Computed values

When Ge2S3 (No. 148) (+1% uniaxial strain along [0001]) is calculated with rVV10, the total energy per atom referenced to zero strain is 0.139 meV per atom and the uniaxial stress σ (positive in tension) is 0.210 GPa.